Cl₂Hg₃Te₂ in I2₁3, no. 199, n-type carriers
functional: r2SCAN+SOC
highest power factor over relaxation time (300 K): 10 ×10¹⁰ W/(m K² s)
highest power factor over relaxation time (600 K): 28 ×10¹⁰ W/(m K² s)
highest power factor over relaxation time (900 K): 48 ×10¹⁰ W/(m K² s)